Computed values

## CuAu-type PtNi
AM05 results
heat of formation: -0.07 eV/atom
measured: Pt0.5Ni0.5 (alloy, Fm-3m): formation enthalpy = -9.264 kJ/mol (298 K, solid solution, from solid Pt and Ni)

## GeSb₂Se₄ in I4̄m2, at p = 8 GPa
GGA-PBEsol results
(V − V_0)/V_0: -10.40 %

## potassium tetrafluorocuprate(II) (K₂CuF₄) in P2₁/c
r²SCAN+D3(BJ) results
remark: doubtful
m_h* (harmonic average over directions): 7.178 m_e

## alpha-aluminum(III) oxide, at p = 7.5 GPa
PBE+D3(BJ) results
calculated band gap: 6.49 eV
measured: Al2O3 (corundum, R-3c) at ambient pressure: band gap = 9.1 eV (300 K, normal-incidence specular reflectance)

## Cr6AgGe4 in R-3m
GGA-PBE results
unit-cell edge length a: 5.178 Å
length of lattice vector c: 19.56 Å

## B₃N₂As in Cm
GFN1-xTB (tight binding) results
CBM effective mass: 0.62 m_e

## NiFeB₂ in Amm2
r²SCAN results
density of electronic states g(E) within roughly 0.2 eV on either side of the Fermi level: 0.268 states/eV per atom
⟨v_F⟩: 4.643 10⁵ m/s
spin polarization near the Fermi level: 21.95 %
max. atomic spin moment m_s: 1.423 Bohr magnetons

## AlBP2 in C2/m
rev-vdW-DF2 results
density of electronic states g(E) within roughly 0.2 eV on either side of the Fermi level: 0.260 states/eV per atom

## Zr₂ScCu in Pmm2, at p = 6 GPa
GGA-PBE results
density of electronic states g(E) within roughly 0.2 eV on either side of the Fermi level: 1.302 states/eV per atom

## NaLiBi2O6 in Cmmm
MACE-MPA-0 (machine-learned potential) results
heat of formation: -1.21 eV/atom

## MoTi in Cmmm
revPBE results
calculated band gap: 0.00 eV

## SrBaLi₂Cl₆ in P4/mmm
PBE+D3 results
CBM effective mass: 0.54 m_e